First-principles data

Crystal, Symmetry, Method, V/N [Å³/atom]
MgAu4Zn3, R3, r2SCAN, 16.3